MnP-type PdSi with its (010) face coated by a thin layer of melt-quenched TiN, layer loading 44 atoms per square nanometre, mean of 2 model structures, 137 Å² cell in plane; r²SCAN (remark: a learned potential made the layer); mean interatomic distance of bonded Pd–N pairs linking added atoms and substrate: 2.46 Å; mean interatomic distance of bonded Pd–Ti pairs linking added atoms and substrate: 3.00 Å; mean interatomic distance of bonded Si–N pairs linking added atoms and substrate: 1.81 Å; mean interatomic distance of bonded Si–Ti pairs linking added atoms and substrate: 2.77 Å